Relaxed structures from a DFT study of the aqueous cleavage of the Si-Ge bond of Si(GeH3)(OH)2-GeH3 (a cluster model of SiGe) by F⁻; 4 further explicit waters

They can include metastable forms and fragments. Learned potentials proposed many of the starting structures.

The reactants' complex (1 F, 2 Ge, 16 H, 6 O and 1 Si atoms, charge -1, singlet), relaxed in B3LYP-D4 in a continuum of water:
26
pbc="F F F"
O 0.809 0.927 -1.642
Si 1.307 -0.485 -0.95
O 0.209 -1.701 -1.091
Ge 1.874 -0.13 1.37
Ge 3.246 -1.168 -2.171
F -2.011 -1.59 0.099
O -3.262 0.242 -1.231
O -1.251 2.089 2.04
O -1.349 2.159 -0.719
O -1.882 -0.531 2.448
H 0.01 1.405 -1.265
H -0.671 -1.657 -0.591
H 3.372 -0.443 1.604
H 1.083 -1.039 2.339
H 1.661 1.332 1.832
H 4.363 -0.105 -2.082
H 2.939 -1.396 -3.67
H 3.822 -2.487 -1.608
H -2.809 -0.507 -0.748
H -3.268 -0.022 -2.163
H -0.305 2.152 2.245
H -1.477 1.138 2.212
H -2.071 1.519 -0.937
H -1.32 2.173 0.269
H -1.923 -0.962 1.545
H -1.096 -0.913 2.866

The products' complex (1 F, 2 Ge, 16 H, 6 O and 1 Si atoms, charge -1, singlet), relaxed in B3LYP-D4 in a continuum of water:
26
pbc="F F F"
O 1.593 0.853 -0.989
Si 0.285 0.686 -1.867
O -0.524 -0.733 -1.652
Ge -1.246 2.51 -1.687
Ge -2.824 -0.402 0.968
F 0.677 0.67 -3.47
O 3.112 -1.301 -0.753
O 0.716 -2.505 -0.03
O 1.322 1.094 1.623
O 0.533 -1.365 2.488
H 1.408 1.026 0.621
H 3.709 -1.159 -0.004
H -0.693 3.77 -2.397
H -1.495 2.908 -0.216
H -2.627 2.216 -2.316
H -3.516 0.083 -0.317
H -1.604 0.48 1.262
H -2.388 -1.866 0.801
H 2.589 -0.446 -0.843
H 1.632 -2.225 -0.264
H 0.602 -2.168 0.891
H -0.112 -1.401 -1.037
H 0.606 1.729 1.769
H -3.819 -0.303 2.141
H 1.242 -1.694 3.06
H 0.823 -0.455 2.216

An intermediate (1 F, 2 Ge, 16 H, 6 O and 1 Si atoms, charge -1, singlet), relaxed in B3LYP-D4 in a continuum of water:
26
pbc="F F F"
O -0.755 1.901 -2.411
Si -0.532 0.914 -1.057
O 0.672 1.282 0.068
Ge -1.911 -1.051 -0.748
Ge -2.123 2.391 0.205
F 0.616 -0.079 -1.999
O 3.231 0.204 0.032
O 1.974 -2.113 -0.738
O 0.291 0.089 2.515
O 0.6 -2.49 1.631
H -0.267 1.599 -3.193
H 1.575 0.906 -0.079
H -2.318 -1.229 0.739
H -1.345 -2.424 -1.203
H -3.259 -0.882 -1.504
H -3.584 2.461 -0.353
H -2.359 2.034 1.71
H -1.72 3.904 0.278
H 2.932 -0.7 -0.236
H 3.809 0.5 -0.687
H 1.456 -2.286 0.086
H 1.403 -1.52 -1.267
H 1.017 0.366 3.094
H 0.419 0.602 1.68
H -0.297 -2.808 1.45
H 0.475 -1.574 1.985

An intermediate (1 F, 2 Ge, 16 H, 6 O and 1 Si atoms, charge -1, singlet), relaxed in B3LYP-D4 in a continuum of water:
26
pbc="F F F"
O 1.329 0.445 -1.16
Si -0.071 0.53 -1.991
O -1.161 -0.597 -1.506
Ge -0.869 2.767 -1.936
Ge -1.92 -0.072 1.648
F 0.222 0.097 -3.532
O 2.084 -1.838 -0.134
O -0.126 -3.197 -1.123
O 1.393 1.652 1.404
O 1.651 -0.935 2.446
H 1.391 1.34 0.473
H 1.929 -1.631 0.82
H -2.1 2.919 -2.848
H 0.222 3.748 -2.406
H -1.273 3.123 -0.494
H -1.17 -0.975 2.741
H -1.292 1.306 2.181
H -3.268 0.066 2.493
H 1.655 -0.449 -0.805
H 1.342 -2.43 -0.401
H -0.675 -3.646 -0.463
H -0.592 -2.351 -1.304
H 0.448 1.711 1.636
H -1.506 -0.48 -0.557
H 0.717 -1.114 2.659
H 1.638 0.009 2.159
